Calculated properties

- monoclinic Ga₄AlBN₂As₄ (Cm, #8): GGA-PBEsol empirical-model Hv 7.198 GPa, polycrystalline longitudinal sound velocity 5.505 km s⁻¹, S-wave velocity of the polycrystalline material 3.029 km s⁻¹, Debye characteristic temperature from elastic data 389.7 K